Computed values

* 2H-tungsten(IV) sulfide, Nb_W–V_S, 2H phase, at the experimental lattice parameters, q = -1: DFT (r2SCAN) (remark: such values missed their lab check, which had only other elements) initial-state W 4f binding-energy shift from the perfect crystal (mean over 2 atoms 2.5 Å from the defect's centre) -0.61 eV, initial-state S 2p binding-energy shift from the perfect crystal (mean over 2 atoms 2.5 Å from the defect's centre) -0.72 eV, initial-state S 2p binding-energy shift from the perfect crystal (one atom 2.6 Å from the defect's centre) -0.86 eV, initial-state S 2p binding-energy shift from the perfect crystal (mean over 2 atoms 3.3 Å from the defect's centre) -0.42 eV, initial-state W 4f binding-energy shift from the perfect crystal (mean over 2 atoms 3.4 Å from the defect's centre) -0.47 eV, initial-state S 2p binding-energy shift from the perfect crystal (mean over 2 atoms 3.4 Å from the defect's centre) -0.67 eV